DFT results

Q: What does DFT-PBEsol give for Ni substituting for Pd (site 2 of 3) in Pd3Bi2S2 in C2/m (1 in 12)?
A: The substitution energy is 0.1 eV.

Q: What does r2SCAN+rVV10 give for Se substituting for S in PdPt3S4 in P42/m (1 in 16)?
A: The substitution energy is 0.5 eV.

Task: estimate the DFT-HSE06 result for Au_Cu in Ir4CuAl5 in No. 123 (1 in 4).
Answer: substitution energy 0.1 eV

Q: What does PET-OMat-S+D3(BJ) (machine-learned potential) give for Si_As (site 1 of 4) in Ga3AlAs4 in No. 156 (1 in 16)?
A: The substitution energy is 1.0 eV.